DFT results

ordered Ta1.5Nb1.5Au in R32, No. 155, (10-11) surface by r2SCAN meta-GGA → surface energy σ 2.41 J/m2
Os3Ru3Th2B2 in R-3m, No. 166, (10-11) surface by r2SCAN meta-GGA → surface energy σ 2.49 J/m2
NiNbB in Cmcm, No. 63, (130) surface, treated as non-magnetic by r2SCAN meta-GGA → surface energy σ 3.17 J/m2
NdTlS2 in R-3m, No. 166, (0001) surface by r2SCAN meta-GGA → surface energy σ 0.18 J/m2